formula  symmetry  case  functional  remark  result
amorphous multicomponent oxide with In, Ga and Zn cations in a mole ratio of 2:3:1  -  O atom (of a hydroxyl; neighbours Ga at 1.89 Å (which has 4 O), In at 2.14 Å (4 O); H at 0.990 Å; 0.99 Å from the defect) at an O vacancy holding two H (charge +2; as one H on metal and a hydroxyl; the missing O was bonded to 1 In and 2 Ga; nearest metals Ga at 1.8 Å, In at 2.2 Å, Ga at 2.5 Å, Ga at 3.4 Å and Ga at 3.8 Å)  r²SCAN ΔSCF  a learned potential made the glass; without the cell's charged background, about 0.2 eV higher per unit of positive charge  ΔE$_{B}$(O 1s) with respect to the pristine-film O average 1.47 eV
acid hydrolysis of the Si–N bond in the silicon nitride cluster model SiF$_{3}$-N(SiH$_{3}$)$_{2}$ by H$_{3}$O⁺ in aqueous solution  -  microsolvated by 2 extra waters, 1 mol/L etchant, associative route  r²SCAN-D4/SMD//B3LYP-D4  this method missed its lab check; ωB97M-V's Si-N barriers are far below those from measured etch rates  activation free energy at 25 °C (largest rise from the reactants or any earlier minimum) 68.7 kJ/mol; common logarithm of the transition-state theory (TST) rate per bond per second in 1 molar etchant at 25 °C 0.8
CuAu-I ordered In$_{0.5}$Ga$_{0.5}$As  -  vacancy-tellurium pair ($\mathrm{Va_{Ga}}$–$\mathrm{Te_{As}}$), atomically ordered alloy, global-minimum geometry for each charge state q  DFT-HSE06  not checked against measurements  hydrostatic strain-induced shift in formation energy for charge state q = -2 at ΔV/V = -1.5%, with E$_{F}$ at the valence band maximum -35 meV; hydrostatic strain-induced shift in formation energy for charge state q = -2 at ΔV/V = +1.5%, with E$_{F}$ at the valence band maximum 20 meV; change in defect formation energy at -2% biaxial strain in the (001) plane for charge state -2, with the Fermi level at the VBM -174 meV; change in defect formation energy at +2% biaxial strain in the (001) plane for charge state -2, with the Fermi level at the VBM -1 meV; change in defect formation energy at -1% strain under uniaxial stress along [100] of the tetragonal cell for charge state -2, most favorable orientation, Fermi level at the VBM -112 meV; change in defect formation energy at +1% strain under uniaxial stress along [100] of the tetragonal cell for charge state -2, most favorable orientation, Fermi level at the VBM -48 meV
OH/H-terminated Si$_{0.5}$Ge$_{0.5}$(100) (OH on Si and H on Ge in each dimer, alternating sides of the row)  -  etch step (*GeH)(*Si)2Si(OH) + HBr(g) → (*GeH)(*Si)2SiBr + H2O(g) (HBr replacing OH), reacting Si initially bonded to O (1.66 Å), Si (2.35 Å), Si (2.36 Å) and Ge (2.47 Å), breaking the 1.66 Å bond, cell area 1.22 nm²  HSE06-D3(BJ)//r²SCAN+rVV10  not checked against measurements; one random arrangement of the alloy  adsorption energy of the pre-reaction complex (negative if exothermic) -0.48 eV; energy of the separated products relative to the separated reactants -0.46 eV; relative energy of the adsorbed product state (separated reactants = 0) -0.82 eV; desorption energy of the gas-phase product 0.35 eV
the intermediate in the aqueous cleavage of the Si-O bond of Si(CH3)2-O in the ring Si(CH3)2O(SiH2O)2 (a cluster model of a low-k organosilicate) by HF2⁻  -  3 further explicit waters, etchant at 1 mol/L, associative path; at this point: adduct  B3LYP-D4/C-PCM  -  Si-O bond distance (bond to the leaving group) 1.715 Å; new Si–F bond length 1.927 Å; angle θ between the newly formed bond and the bond to the leaving group (LG) 84 °
clean AlN(10$\bar{1}$0)  -  ordered monolayer of the amine C10H6F17N (R-NH2 → RNH2*, R = 1H,1H,2H,2H-perfluorodecyl), 2.59 × 10¹⁴ molecules/cm², 2 per cell  rev-vdW-DF2  not checked against measurements; protons moved, so the layer isn't quite the equation's product  ΔE$_{rxn}$ per molecule (vs uncoated surface + gas, negative if favourable) -3.31 eV; reaction energy per unit area relative to the uncoated surface and gas-phase molecules (negative = favorable) -8.6 eV/nm²
Zn at the Σ3 (111)[1-10] symmetric tilt grain boundary in fcc Ir  -  most stable site, one solute atom per 0.77 nm²  DFT-r2SCAN  -  shortest Zn-Ir distance from the solute 2.72 Å; QTAIM charge of the Zn solute 0.69 e; zinc solute atomic volume from Voronoi analysis 14.3 Å^3
NbBr$_{5}$* dissociation into NbBr$_{4}$* and Br* on Si-terminated NbSi$_{2}$(10$\bar{1}$2) with 16.9 preadsorbed Nb atoms per nm²  -  surface cell area 1.53 nm²  rev-vdW-DF2  this method missed its lab check on clean surfaces' barriers; the surface itself rearranges; a bond is so stretched that an adsorbate may be little more than its pieces; the layer rearranges into a lower form than its reference; an adsorbed state may be short-lived; it may split as it lands; counts from the reactant's rearranged layer; the layer is metastable; only an estimate, as no saddle converged; the top lies below the separated reactants or products  activation energy (E$_{a}$) relative to the adsorbed reactant state -0.05 eV
an O vacancy with added Cl near the interface of amorphous Al2O3 on amorphous SiO2  -  1.2 Å into the amorphous Al2O3 from interface 1  DFT-HSE06  one site in one model; a metastable level; the glass itself may hold the carrier; includes a wider rearrangement of the stack; this method missed its lab check  thermodynamic charge-state transition energy (+1/0) measured from the valence band top of amorphous Al$_{2}$O$_{3}$ 4.64 eV
bare monoclinic HfO2(001)  -  ordered monolayer of the carboxylic acid C13H10O2 (R-COOH → RCOO* + H*, R = biphenyl-4-yl, H* on a surface anion), 2.53 molecules per nm², 2 per cell  r²SCAN+rVV10 on rev-vdW-DF2 geometries  not checked against measurements; the surface may rebuild to a lower form; includes a rearrangement of the surface  ΔE$_{rxn}$ per molecule (vs uncoated surface + gas, negative if favourable) -3.50 eV
WCl$_{5}$ adsorbed on the clean Ta(110) surface  -  undissociated, 0.81 molecules/nm²  r²SCAN+rVV10  at best metastable, as a reacted form is lower in r2SCAN+rVV10  deformation energy of the surface 0.41 eV; deformation energy of the adsorbate 3.26 eV; E$_{int}$ between the deformed adsorbate and surface -11.61 eV; ΔE$_{c}$,nl on adsorption (nonlocal dispersion term) -0.95 eV; ΔZPVE upon adsorption 0.01 eV; harmonic wavenumber of the highest-frequency adsorbate mode 332 cm-1
gaseous Ti(CH3N(CH3)NH)(N(CH3)2)3  -  -  ωB97X-D3(BJ)  -  electric dipole moment 2.02 D
alpha-quartz SiO$_{2}$  P3$_{2}$21  potassium-gallium pair ($\mathrm{K_{i}}$–$\mathrm{Ga_{Si}}$), charge state 0  DFT-r2SCAN  -  atoms-in-molecules (AIM) charge of one oxygen atom 1.5 Å from the defect's center -1.52 e; atoms-in-molecules (AIM) charge of one oxygen atom 1.6 Å from the defect's center -1.51 e; atoms-in-molecules (AIM) charge of one oxygen atom 2.5 Å from the defect's center -1.50 e; atoms-in-molecules (AIM) charge of one silicon atom 2.8 Å from the defect's center 3.24 e; atoms-in-molecules (AIM) charge of one silicon atom 2.9 Å from the defect's center 3.24 e; atoms-in-molecules (AIM) charge of one oxygen atom 3.0 Å from the defect's center -1.63 e
amorphous In-Ga-Zn oxide (In:Ga:Zn = 2:1:3)  -  O atom (bonded to 2 In and 2 Zn at 1.94 to 2.59 Å), defect-free, quenched sample 5  DFT-r2SCAN  such values missed their lab check; a learned potential made the glass  NQCC C_Q for ¹⁷O -1.80 MHz; EFG tensor asymmetry 0.69
amorphous In-Ga oxide (In:Ga = 1:5)  -  O atom (bonded to 1 In and 2 Ga; 2.90 Å from the defect) at an O vacancy holding one H (charge +1; as H on metal; the missing O was bonded to 1 In and 2 Ga; nearest metals Ga at 1.8 Å, In at 2.3 Å, Ga at 3.0 Å, Ga at 3.6 Å and Ga at 3.7 Å)  LAK on r²SCAN geometries  such values missed their lab check; a learned potential made the glass; includes a lasting rearrangement of the glass; the sign means little, as η is near 1  NQCC C_Q for ¹⁷O -4.46 MHz
splitting of the Si–Si linkage in Si(SiH$_{3}$)$_{3}$-SiH$_{3}$ (a molecular model of silicon) by the combined action of HF and H$_{3}$O⁺ in water  -  3 further explicit waters, etchant at 1 mol/L, its parts already together, an alternative to the lowest path found, dissociative path  r²SCAN-D4/SMD//B3LYP-D4  this method missed its lab check  activation free energy at 25 °C (largest rise from the reactants or any earlier minimum) 184.4 kJ/mol